{"compound": "NiPd2Zn(100) surface", "space_group": "I4/mmm, tetragonal", "method": "DFT-r2SCAN", "workfunction [eV]": 4.55}
{"compound": "CuMgNi2O4", "space_group": "I4/mcm, tetragonal", "method": "r2SCAN+U", "maximum local magnetic moment [Bohr magnetons]": 1.66, "net magnetization [T]": 0.00, "energy change from FM to the most stable non-FM ordering [meV per magnetic atom]": -76}
{"compound": "TaGe9", "space_group": "Cmcm, orthorhombic", "method": "DFT-r2SCAN", "volume [Å^3/atom]": 20.9}
{"compound": "CuHfF2", "space_group": "P1", "method": "DFT-r2SCAN", "remark": "the magnetic order is undecided", "net magnetic moment μ [μB per atom]": 0.05}
{"compound": "Ce2Co3P2N2", "space_group": "P4/nmm, tetragonal", "method": "r2SCAN+rVV10", "mass density [g/cc]": 7.59, "energy above the convex hull of competing phases [meV atom⁻¹]": 23, "crystal binding energy relative to isolated atoms [eV/atom]": 5.64, "N(EF) [per eV per atom]": 0.71}
{"compound": "lithium trivanadate (LiV3O8)", "space_group": "P2_1/m, monoclinic", "method": "r2SCAN+rVV10", "bulk modulus B0 [GPa]": 73}
{"compound": "LaGeP2", "space_group": "P-1, triclinic", "system": "no spin", "method": "r2SCAN+rVV10", "volume [Å^3/atom]": 22.8}
{"compound": "TaReOsAl(311) surface", "space_group": "F-43m, cubic", "method": "DFT-r2SCAN", "E_surf [J/m²]": 3.21}
{"compound": "ScFeSi", "space_group": "Pnma, orthorhombic", "system": "double counting: fixed, kelvin: 600", "method": "r2SCAN+DMFT at 600 K with a fixed double counting", "magnetic-ion character at the poorer band edge in DMFT, set to 0 if gapless or if a wide band determines the gap [%]": 0.00}
{"compound": "Ti4Mn4Al", "space_group": "R-3", "system": "double counting: fixed, bands: r2scan, kelvin: 600", "method": "r2SCAN+DMFT at 600 K with a fixed double counting, paramagnetic", "Eg (DMFT, paramagnetic) [eV]": 0.0, "mass renormalisation factor within DMFT": 1.39, "largest PM-state long-lived site magnetic moment along one axis calculated with DMFT [Bohr magnetons]": 0.52, "max. local √⟨m_z²⟩ (DMFT) [Bohr magnetons]": 1.89}
{"compound": "inverse Heusler Cr2CoGa", "method": "DFT-r2SCAN", "mass density [g/cc]": 7.63, "energy above the convex hull of competing phases [meV atom⁻¹]": 85, "crystal binding energy relative to isolated atoms [eV/atom]": 3.64, "N(EF) [per eV per atom]": 0.52}
{"compound": "MgCo6P4", "space_group": "P-6m2, hexagonal", "method": "DFT-r2SCAN", "remark": "the magnetic order is undecided", "maximum local magnetic moment [Bohr magnetons]": 0.49, "net magnetization [T]": 0.19, "magnitude of the spin polarisation of the Fermi-level density of states [%]": 27, "energy change from FM to the most stable non-FM ordering [meV per magnetic atom]": 3}
{"compound": "potassium trifluoroargentate(II) (KAgF3)", "space_group": "Pnma, orthorhombic", "method": "DFT-r2SCAN", "calculated E_gap [eV]": 0.29}
{"compound": "Y4MnN5", "space_group": "C2/m, monoclinic", "method": "r2SCAN+U", "mass density [g/cc]": 5.88, "energy above the convex hull of competing phases [meV atom⁻¹]": 13}
{"compound": "ordered NiTe0.5S0.5", "space_group": "P4/nmm, tetragonal", "method": "r2SCAN+rVV10", "maximum local magnetic moment [Bohr magnetons]": 0.70, "net magnetization [T]": 0.00, "magnitude of the spin polarisation of the Fermi-level density of states [%]": 0.00, "energy change from FM to the most stable non-FM ordering [meV per magnetic atom]": -20}
{"compound": "CoRhAs(101) surface", "space_group": "Pnma, orthorhombic", "method": "DFT-r2SCAN", "workfunction [eV]": 4.70}
{"compound": "Mn2IrPd2Be", "space_group": "P4/mmm", "method": "DFT-r2SCAN", "calculated E_gap [eV]": 0.00}
{"compound": "ordered Cs1.75K0.25TlMnBr2Cl4", "space_group": "C2, monoclinic", "method": "r2SCAN+rVV10", "volume [Å^3/atom]": 31.2}
{"compound": "Sc3Sn4B", "space_group": "P-1, triclinic", "method": "DFT-r2SCAN", "remark": "the magnetic order is undecided", "maximum local magnetic moment [Bohr magnetons]": 0.14, "net magnetization [T]": 0.01, "magnitude of the spin polarisation of the Fermi-level density of states [%]": 1}
{"compound": "HgGeMoBr6", "space_group": "P-1, triclinic", "method": "r2SCAN+rVV10", "formation energy from the elements [eV/atom]": -0.62}
{"compound": "CuMgMnGaO4", "space_group": "I-4, tetragonal", "method": "r2SCAN+U", "formation energy from the elements [eV/atom]": -1.97}
{"compound": "Rb3Y2(AsO4)3", "space_group": "Ia-3d, cubic", "method": "DFT-r2SCAN", "bulk modulus B0 [GPa]": 82}
{"compound": "Ti6Mn6Co3Ga2Si", "space_group": "P-3m1, trigonal", "method": "DFT-r2SCAN", "mass density [g/cc]": 6.50, "energy above the convex hull of competing phases [meV atom⁻¹]": 104, "crystal binding energy relative to isolated atoms [eV/atom]": 4.30, "N(EF) [per eV per atom]": 0.57}
{"compound": "Cr5Si3", "space_group": "P63/mcm", "system": "(11-20) surface", "method": "DFT-PBEsol", "workfunction [eV]": 4.92}